Calculated properties

formula  functional  remark  static dielectric constant
Al$_{0.4}$Zr$_{0.38}$Hf$_{0.22}$O$_{1.8}$ glass  r²SCAN  a learned potential made the glass  16.0
Zr$_{0.6}$Al$_{0.4}$O$_{1.8}$ glass  r²SCAN  a learned potential made the glass  18.9
Ge$_{0.36}$Se$_{0.57}$S$_{0.07}$ glass  r²SCAN  a learned potential made the glass  9.07
silicon aluminum oxynitride glass (Al/(Si+Al) = 0.15, N/(N+O) = 0.5)  r²SCAN  a learned potential made the glass  6.50
Ta$_{0.69}$Si$_{0.31}$O$_{2.345}$ glass  r²SCAN  a learned potential made the glass  13.0
amorphous Al40Hf36Ta24 oxide  r²SCAN  a learned potential made the glass  15.3
As$_{0.31}$Sb$_{0.15}$Se$_{0.54}$ glass  r²SCAN  a learned potential made the glass  15.9
amorphous Sn66Ga21Zn13 oxide  r²SCAN  a learned potential made the glass  13.5
silicon calcium yttrium oxynitride glass (Ca/(Si+Ca+Y) = 0.17, Y/(Si+Ca+Y) = 0.11, N/(N+O) = 0.33)  r²SCAN  a learned potential made the glass  8.97
lanthanum silicon hafnium oxynitride glass (Si/(La+Si+Hf) = 0.17, Hf/(La+Si+Hf) = 0.15, N/(N+O) = 0.09)  r²SCAN  a learned potential made the glass  21.0
Nb$_{0.7}$La$_{0.3}$O$_{2.2}$ glass  r²SCAN  a learned potential made the glass  21.4
amorphous In67Sn33 oxide  r²SCAN  a learned potential made the glass  16.3
silicon zirconium oxynitride glass (Zr/(Si+Zr) = 0.07, N/(N+O) = 0.71)  r²SCAN  a learned potential made the glass  8.96
Si$_{0.83}$Zr$_{0.17}$O$_2$ glass  r²SCAN  a learned potential made the glass  5.14
Y$_{0.86}$Hf$_{0.14}$O$_{1.57}$ glass  r²SCAN  a learned potential made the glass  18.6
Ge$_{0.32}$As$_{0.14}$Te$_{0.3}$Se$_{0.24}$ glass  r²SCAN  a learned potential made the glass  16.4
silicon boron oxynitride glass (B/(Si+B) = 0.08, N/(N+O) = 0.55)  r²SCAN  a learned potential made the glass  6.00
silicon lanthanum aluminum oxynitride glass (La/(Si+La+Al) = 0.23, Al/(Si+La+Al) = 0.16, N/(N+O) = 0.41)  r²SCAN  a learned potential made the glass  11.3
Hf$_{0.62}$Y$_{0.23}$Ti$_{0.15}$O$_{1.885}$ glass  r²SCAN  a learned potential made the glass  21.0
amorphous Hf60Zr40 oxide  r²SCAN  a learned potential made the glass  21.4
aluminum hafnium silicon oxynitride glass (Hf/(Al+Hf+Si) = 0.36, Si/(Al+Hf+Si) = 0.27, N/(N+O) = 0.1)  r²SCAN  a learned potential made the glass  11.5
Sn$_{0.65}$Si$_{0.3}$In$_{0.05}$O$_{1.975}$ glass  r²SCAN  a learned potential made the glass  11.2
Zn$_{0.5}$Hf$_{0.28}$In$_{0.22}$O$_{1.39}$ glass  r²SCAN  a learned potential made the glass  15.8
Zn$_{0.44}$Ga$_{0.38}$In$_{0.18}$O$_{1.28}$ glass  r²SCAN  a learned potential made the glass  13.0
Ta$_{0.5}$Nb$_{0.44}$Si$_{0.06}$O$_{2.47}$ glass  r²SCAN  a learned potential made the glass  20.2
Ga$_{0.55}$Hf$_{0.29}$Sn$_{0.16}$O$_{1.725}$ glass  r²SCAN  a learned potential made the glass  14.7
Si$_{0.8}$Zr$_{0.2}$O$_2$ glass  r²SCAN  a learned potential made the glass  5.35
Al$_{0.39}$Ti$_{0.36}$Nb$_{0.25}$O$_{1.93}$ glass  r²SCAN  a learned potential made the glass  18.5
In$_{0.56}$Mg$_{0.21}$Ge$_{0.16}$Zn$_{0.07}$O$_{1.44}$ glass  r²SCAN  a learned potential made the glass  14.0
amorphous Si50Hf19Zr18Ta13 oxide  r²SCAN  a learned potential made the glass  9.22
amorphous Al37La37Hf26 oxynitride with 16% N  r²SCAN  a learned potential made the glass  18.8
Al$_{0.43}$Te$_{0.57}$O$_{1.785}$ glass  r²SCAN  a learned potential made the glass  13.0